| compound | symmetry | case | functional | remark | electron band mass [m₀] |
|---|---|---|---|---|---|
| cubic AlSbO<sub>3</sub> | Pm-3m | - | PBEsol+D3(BJ) | - | 0.15 |
| hexagonal ordered W<sub>0.5</sub>Mo<sub>0.5</sub>SeS | P-6m2 | 2/2 superlattice | PBE+D3(BJ) | - | 0.63 |
| monoclinic ordered Mo<sub>0.5</sub>W<sub>0.5</sub>O<sub>3</sub> | P2<sub>1</sub>/m | 2/2 superlattice | r2SCAN | doubtful | 0.26 |
| orthorhombic FeSeS | P2<sub>1</sub>2<sub>1</sub>2 | 2/2 superlattice | PBE+U | - | 0.63 |
| tetragonal PbHgCs<sub>2</sub>F<sub>6</sub> | P4/mmm | 1/1 superlattice | PBEsol | - | 0.48 |
| monoclinic ordered Ge<sub>0.5</sub>Si<sub>0.5</sub>O<sub>2</sub> | P2<sub>1</sub> | - | PBEsol | - | 0.57 |
| orthorhombic ordered Ta<sub>0.5</sub>Nb<sub>0.5</sub>O<sub>2</sub>F | Pmma | 2/2 superlattice | PBE | doubtful | 0.54 |
| tetragonal ordered YTa<sub>0.5</sub>Nb<sub>0.5</sub>O<sub>4</sub> | P-4m2 | 1/1 superlattice | PBE | - | 0.49 |